Task: estimate the r2SCAN result for LiYSe2 [P4/mmm, #123].
Answer: average volume per atom 23 Å^3/atom

Task: estimate the HSE06 result for NaAg4Br5 [I4/mmm, #139] (remark: without LO-TO splitting).
Answer: ω_max(Γ) 154 cm-1

Task: estimate the r2SCAN result for TaTiSi2 [Amm2, #38].
Answer: density of electronic states g(E) within roughly 0.2 eV on either side of the Fermi level 0.527 states/eV per atom, ⟨vF⟩ 4.176 10⁵ m/s, direction-averaged ωp 4.447 eV and product of resistivity and electron mean free path, averaged over directions 12.46 10⁻¹⁶ Ω m²

Q: What does HSE06 give for CaScCu2Sn2 [P-3m1, #164]?
A: The calculated band-gap energy is 0.0 eV.

Task: estimate the vdW-DF2 result for AlB2-type chromium diboride (biaxially strained by +2.25% in the (11-20) plane, cell otherwise fixed).
Answer: net magnetic moment μ 0.6 μB per atom

Task: estimate the LDA result for TaTiFe4 [F-43m] (on the lattice of HfTiFe4).
Answer: net magnetic moment μ 1.0 μB per atom

Q: What does AM05 give for AlCo3Pt2 [P2/m] (on the lattice of FeCo3Pt2)?
A: The net magnetic moment μ is 0.7 μB per atom.

Q: What does PET-OMat-S (machine-learned potential) give for LaRh2In2B [P4/mmm] (remark: without LO-TO splitting)?
A: The ω_max(Γ) is 413 cm-1.

Q: What does PET-MAD-S 1.6 (machine-learned potential) give for ZnScIrPt [F-43m]?
A: The lowest zone-center optical phonon frequency (negative if imaginary) is 119.6 cm-1.

Task: estimate the r2SCAN result for K2TlPO4 [I-42m, #121] (remark: without LO-TO splitting).
Answer: ω_max(Γ) 975 cm-1

Task: estimate the r²SCAN0 result for Rb4GaBr5 [I4, #79].
Answer: calculated direct gap Eg,dir 5.451 eV

Q: What does HSE06 give for Au2Cu2SnIn [I4mm, #107] (remark: without LO-TO splitting)?
A: The ω_max(Γ) is 171 cm-1.